Computed values

Cs2ThBr3Cl2I (space group Fmm2) by HISS (remark: doubtful: it includes the strain energy of another functional's geometry) => excess enthalpy over a mechanical mixture of I4mm Cs$_2$ThBr$_5$I and I4mm Cs$_2$ThCl$_5$I -0.557 meV atom⁻¹
Cs$_2$ThBrCl$_4$I (space group I4mm) by PBEsol (remark: doubtful: the cell and its end members may not have kept one structure) => excess enthalpy over a mechanical mixture of I4mm Cs$_2$ThBr$_5$I and I4mm Cs$_2$ThCl$_5$I -0.787 meV atom⁻¹